Simulation summary

r2SCAN run on monoclinic cobalt monogermanide (space group C2/m) finished: volume = 13.0 Å³/atom
MACE-MPA-0 (machine-learned potential) run on Cd5STe4 (space group Imm2) finished: volume = 34.3 Å³/atom
PBEsol run on LaAg3In2 (space group P63/mmc) finished: volume = 21.8 Å³/atom
HSE06 run on NaBaAgSnSe4 (space group I-4) finished: volume = 29.4 Å³/atom